Task: estimate the PET-OMAD-S (machine-learned potential) result for Lu2Au2SnGe (P3m1) (2:2 superlattice).
Answer: ΔEf -0.77 eV atom⁻¹

Q: What does PET-MAD-S 1.6 (machine-learned potential) give for Ag5CuInSn (Pmm2) (1:1 superlattice)?
A: The arithmetic mean of the Voigt and Reuss shear moduli is 24.01 GPa, the modulus of elasticity (Hill average) is 65.67 GPa and the maximum zone-centre phonon frequency ω_max of the modelled cell is 164.4 cm⁻¹.

Q: What does PBE+D3(BJ) give for ZrSnSe4 (P2/m)?
A: The mean atomic volume is 25.2 Å^3/atom.

Q: What does PET-MAD-S 1.6+D3(BJ) (machine-learned potential) give for SnGeS3Se (P3m1) (2 + 2 superlattice)?
A: The ΔEf is -0.41 eV atom⁻¹.

Q: What does PBE+D3 give for NaAgO (P4/mmm) (2:2 superlattice)?
A: The computed band gap is 0.00 eV.

Q: What does DFT (PBE) give for MgPtHgSi (P6_3mc)?
A: The lattice parameter a is 4.322 Å, the lattice constant c is 9.045 Å, the theoretical density is 10.17 g/cm^3, the average distance from each atom to its closest neighbor is 2.687 Å and the average distance between Hg and its 11 nearest neighbours is 2.943 Å.

Task: estimate the SevenNet-l3i5 (machine-learned potential) result for Mg3O2S (P-3m1).
Answer: compression modulus 121 GPa

Task: estimate the DFT (PBEsol) result for CsLuSeS (P2/m) (1 + 1 superlattice).
Answer: ΔEf -1.76 eV atom⁻¹